formula & functional & d(Mo-Cl) to the leaving ligand in the reactant [Å] & summed Wiberg-Mayer bond order to the departing ligand & compliance-based force constant of the bond that breaks [N/m] & Bader fragment charge of the leaving ligand before dissociation [e] & electronic dissociation energy to frozen fragments [kJ/mol] \\
\hline
gas-phase reaction MoCl2(NH2)3 → MoCl(NH2)3 + Cl & PBE0-D3(BJ) & 2.335 & 0.73 & 178 & -0.58 & 390 \\